[r2SCAN+rVV10] unsupported w-GaN(101̄0) film (P6_3mc, 6 cation layers), 2×1 lateral cell (33 Å²), no adsorbates, 1 substitutional In at Ga sites, dopants in the film centre (remark: not checked against measurements): mean effective coordination number of In = 4.0, mean bond length of In = 2.113 Å, mean Bader charge of In = 1.57 e, mean change in the bond vectors far from the dopants = 0.01 Å